Simulation summary

1. silicon, (Sb_Si + Se_Si) complex, charge 0, spin 1/2, about C3v symmetry, nucleus: Se with 3 Si at 2.42 Å, part of the defect, 2.42 Å from the atom with the most spin: DD-PBE0 on HSE06 geometries (remark: probably depends on the cell's size) integrated spin magnetization in the atom's Voronoi volume 0.030 electrons
2. monoclinic zirconium dioxide, (F_O + Ti_Zr) complex, charge 0, spin 1/2, on the O site with 3 Zr at a mean 2.09 Å, about C1 symmetry, nucleus: Zr with 7 O at 2.06 to 2.29 Å, 3.38 Å from the atom with the most spin: HSE06 integrated spin magnetization in the atom's Voronoi volume 0.004 electrons, s contribution to the site's PAW-sphere spin magnetisation 0.001 electrons, integrated d spin density inside the atomic PAW sphere 0.003 electrons
3. monoclinic hafnia (P2_1/c), (Ca_Hf + Nb_Hf) complex, charge 0, spin 1/2, about C1 symmetry, nucleus: Nb with 7 O at 1.86 to 2.32 Å, part of the defect, 3.73 Å from the atom with the most spin: HSE06 (remark: this charge is never the stable one) integrated spin magnetization in the atom's Voronoi volume -0.001 electrons, integrated d spin density inside the atomic PAW sphere -0.001 electrons
4. 4H-SiC (P63mc), F on C's site next to Ge on Si's site, 4H polytype, charge 0, spin 1/2, on the hexagonal site of Si and the quasi-cubic site of C, about C1 symmetry, nucleus: C with 4 Si at 1.83 to 1.89 Å, 1.83 Å from the atom with the most spin: r²SCAN on HSE06 geometries integrated spin magnetization in the atom's Voronoi volume 0.030 electrons